Computed values

rVV10 predicts that a neutral Se vacancy (site 1 of 4) in Hf3ZrS2Se6 [Cm] (36-atom cell, from the pure elements) (remark: doubtful: it relaxed to a cell whose proportions differ from the given one's by over 8%) has an energy of formation of 3.04 eV.
MACE-MPA-0 (machine-learned potential) gives a Ta_i (q = 0) center in Y2TaNbSi2 [P-4m2] (pure-element reservoirs, 24-atom supercell) an energy of formation of 4.25 eV.